First-principles data

Formula  Symmetry  System  Theory  Cubic anharmonicity of the forces at classical thermal amplitudes as a percentage of the harmonic term  % of heat-carrying phonon scattering from 4ph processes  Percentage of κ_lat carried by phonon coherences
Rh2FeSe4  C2/m  absolute temperature 300 K  DFT (r2SCAN)  19  9  6
KBaMnO4  Pnma  at 300 K  r2SCAN+U  17  35  45
AuSiP  R3m  absolute temperature 600 K  DFT (r2SCAN)  22  34  1
AlAgGe2O6  C2/c  absolute temperature 300 K  DFT (r2SCAN)  15  20  30
ilmenite cadmium titanium oxide  R-3  absolute temperature 600 K  DFT (r2SCAN)  22  14  21
Fe2SrO4  P21/m  absolute temperature 600 K  r2SCAN+U  21  9  16
Au2PdO4  P4/ncc  absolute temperature 600 K  DFT (r2SCAN)  20  8  6
CoMnGe  P3m1  absolute temperature 300 K  DFT (r2SCAN)  19  8  8
gadolinium disulfide (GdS2)  P21/c  absolute temperature 600 K  DFT (r2SCAN)  22  10  15
cubic magnesium germanide  -  absolute temperature 300 K  DFT (r2SCAN)  20  8  2
LiGaSe2O6  I-42d  absolute temperature 300 K  DFT (r2SCAN)  16  15  14
MnSiO3  Pbcn  at 600 K  r2SCAN+U  20  26  56
PdO2  P63mc  at 600 K  r2SCAN+rVV10  17  11  0.00
Mn3Al10  P63/mmc  at 300 K  DFT (r2SCAN)  15  6  6
Mg4B6O12S  I-43m  at 300 K  DFT (r2SCAN)  12  4  3
Au2Sr5O8  I4/mmm  absolute temperature 300 K  DFT (r2SCAN)  17  9  9
Ca3BN3  P63/m  absolute temperature 600 K  DFT (r2SCAN)  20  9  11
LaAu2S4O16  C2/m  absolute temperature 600 K  DFT (r2SCAN)  18  29  35
beryllium diphosphide (BeP2)  C2/c  absolute temperature 600 K  DFT (r2SCAN)  19  10  1
NiRuSe4  P21/c  at 300 K  DFT (r2SCAN)  13  7  1
MgCu2GeSe4  I-42m  absolute temperature 300 K  DFT (r2SCAN)  22  16  2
Sr2ZnBiAs  Cmc21  at 600 K  r2SCAN+rVV10  28  13  17
GeO2  I-42d  at 300 K  DFT (r2SCAN)  15  41  2
ZnHo2S4  Pnma  absolute temperature 600 K  DFT (r2SCAN)  28  15  11